DFT results

SiH₄ on (111)-oriented diamond with a single hydrogen atom bonded to every surface carbon, molecular adsorbate, areal density 1.14 nm⁻²
functional: r2SCAN+rVV10
shortest adsorbate-surface Si(ads)···H(surf) contact (non-bonded): 3.22 angstrom
maximum change in Si–H bond length upon adsorption: 0.002 angstrom